## Cd2HgSeTe2 (space group P3m1)
LDA results
calculated gap between filled and empty levels: 0.000 eV

## IrO8S2 (space group C2/m), F replacing O (site 1 of 3), sublattice concentration 1/24
r2SCAN50 results
calculated gap between filled and empty levels: 3.703 eV
net spin moment of the cell: 2 μB
largest spin moment on one atom: 0.683 μB

## MgO3Sn2 (space group Pmmn), neutral missing Sn atom, cell size N_atoms = 24
LAK results
remark: doubtful
calculated gap between filled and empty levels: 0.000 eV

## TaTe4 (space group C2/c), In substituting for Ta, 1 in 6
r2SCAN results
calculated gap between filled and empty levels: 0.000 eV

## LaO6PtSb (space group P312), neutral Sb interstitial, cell size N_atoms = 54
PBE0 results
calculated gap between filled and empty levels: 2.071 eV
net spin moment of the cell: 1 μB
largest spin moment on one atom: 0.252 μB

## AsHSr (space group P21/m), Si replacing As, sublattice concentration 1/16
PBEsol results
calculated gap between filled and empty levels: 0.000 eV

## GeSi5 (space group Cc), neutral missing Si atom (site 2 of 5), cell size N_atoms = 72
LDA results
calculated gap between filled and empty levels: 0.000 eV

## Cl6K2SbTl (space group R3), neutral missing Cl atom (site 1 of 2), cell size N_atoms = 30
PBEsol results
calculated gap between filled and empty levels: 0.679 eV

## In2Ga4As5Sb (space group Pm), Fe substituting for Ga (site 1 of 4), 1 in 8
r2SCAN results
remark: doubtful: the moment doesn't fit the electron count, so bands are partly filled on this k-mesh
calculated gap between filled and empty levels: 0.000 eV

## PbSSeSn (space group R3m), neutral missing Sn atom (next to 6 Se), cell size N_atoms = 32
HSE06 results
calculated gap between filled and empty levels: 0.000 eV

## CsAgAu2Se2 (space group C2/m), neutral Au vacancy, 36-atom cell
LDA results
calculated gap between filled and empty levels: 0.000 eV

## full-Heusler Fe2GaV, Zn replacing Ga, sublattice concentration 1/8
OFR2 results
calculated gap between filled and empty levels: 0.000 eV

## B20 CoSi (space group P213)
sX-LDA results
calculated gap between filled and empty levels: 0.000 eV

## RbNaPtF6 (space group P312), neutral F vacancy, 27-atom cell
LDA results
calculated gap between filled and empty levels: 0.851 eV

## AcNa2S4Y (space group P2/m), As replacing S (next to 2 Ac, 3 Na and 1 Y), sublattice concentration 1/16
DD-r2SCANH results
calculated gap between filled and empty levels: 1.559 eV
net spin moment of the cell: 1 μB

## Al2FeLaO6 (space group R3), F replacing O (site 1 of 2), with 4.17% fluorine
HSE06 results
remark: not the ground state
calculated gap between filled and empty levels: 1.802 eV
net spin moment of the cell: 19 μB
largest spin moment on one atom: 4.153 μB

## ferroelectric LiO3Ta, Co replacing Li, sublattice concentration 1/8
HSEsol results
calculated gap between filled and empty levels: 1.782 eV
net spin moment of the cell: 2 μB
largest spin moment on one atom: 2.062 μB

## AsGaInSb (space group Pmn21), neutral Sb-on-As antisite defect, cell size N_atoms = 32
LDA results
calculated gap between filled and empty levels: 0.000 eV

## AsNb3P5Ta3 (space group P1), neutral missing Ta atom (next to 4 As and 2 P), cell size N_atoms = 48
HSE06 results
calculated gap between filled and empty levels: 0.000 eV

## GdVO4 (space group I41/amd), Er substituting for Gd, 1 in 6
B1WC results
calculated gap between filled and empty levels: 2.818 eV
net spin moment of the cell: 38 μB
largest spin moment on one atom: 6.830 μB

## SnTe4Ti (space group I-4), Se replacing Te, sublattice concentration 1/32
LDA results
calculated gap between filled and empty levels: 0.022 eV

## Mo2Se2Te4V (space group P3m1), neutral missing Se atom (site 2 of 2), cell size N_atoms = 36
rMS-RPBEl results
calculated gap between filled and empty levels: 0.000 eV

## LaPSe (space group Pnma), neutral missing La atom, cell size N_atoms = 24
LDA results
calculated gap between filled and empty levels: 0.000 eV

## B6Sr (space group Pm-3m), Na replacing Sr, sublattice concentration 1/8
rev-vdW-DF2 results
calculated gap between filled and empty levels: 0.000 eV